Calculated properties

Q: What does r²SCAN+rVV10 give for ordered InBr0.5Cl0.5 [#225]?
A: The net spin moment is 0.0 μ_B/atom.

Task: estimate the r2SCAN result for NdPO4 [#14] (remark: 4f moments left out).
Answer: net spin moment 0.0 μ_B/atom